Ta4Ru2NiAl9 (P4mm), -4.5% biaxial strain in the (001) plane
functional: SevenNet-l3i5 (machine-learned potential)
elastic strain energy: 32.98 meV/atom
direction-averaged in-plane stress σ_ip (positive for tension): -7.473 GPa

W5Co (Cmmm), -2.25% uniaxial strain along [100], other dimensions held
functional: EAM (force field)
elastic strain energy: 11.01 meV/atom
longitudinal stress in uniaxial tension (+) or compression (−): -10.37 GPa

SnGeSeTe (R3m), +3% uniaxial strain along [0001]
functional: LDA
elastic strain energy: 2.821 meV/atom
longitudinal stress in uniaxial tension (+) or compression (−): 1.125 GPa

CsHgN3O6 (R3), -3% biaxial strain in the (0001) plane
functional: PBEsol
elastic strain energy: 4.007 meV/atom
direction-averaged in-plane stress σ_ip (positive for tension): -1.294 GPa

NiO (Fm-3m), +1.6% biaxial strain in the (001) plane, other dimensions held
functional: rigid-ion Morse (force field)
remark: not the ground state
elastic strain energy: 6.306 meV/atom
direction-averaged in-plane stress σ_ip (positive for tension): 6.511 GPa

Zr5Te4 (I4/m), -1.5% biaxial strain in the (001) plane
functional: CHGNet 0.3.0 (machine-learned potential)
elastic strain energy: 2.332 meV/atom
direction-averaged in-plane stress σ_ip (positive for tension): -0.979 GPa

wurtzstannite Cu2HgGeS4, +2.25% biaxial strain in the (010) plane
functional: r2SCAN
elastic strain energy: 7.642 meV/atom
direction-averaged in-plane stress σ_ip (positive for tension): 2.821 GPa

BiO2 (C2/c), +3% biaxial strain in the (001) plane, other dimensions held
functional: PET-MAD-S 1.6 (machine-learned potential)
elastic strain energy: 15.92 meV/atom
direction-averaged in-plane stress σ_ip (positive for tension): 5.444 GPa